Calculated properties

According to r2SCAN, BaFeRh3As3 (Cmme, #67) has a bulk elastic modulus of 97 GPa.
According to r2SCAN, Ag15InSn7TcSe8S16 (P1, #1) has a bulk elastic modulus of 50 GPa.
At the r2SCAN level, Rb3Pd9Ge4Si2 (Cmcm, #63) shows a bulk elastic modulus of 92 GPa.
According to r2SCAN, Ir2AgSn (Fm-3m, #225) has a bulk elastic modulus of 214 GPa.